Simulation summary

With TASK, we obtain for V_O near the a-HfO2/a-In2O3 interface (4.2 Å from interface 2 in a-In2O3, coordinated by 4 In) (remark: one site in one model; shallow levels aren't counted; the defect moves or rebonds away from this site; a lower structure may be missing) a lowest-formation-energy charge state across the whole amorphous In2O3 band gap of 2 e.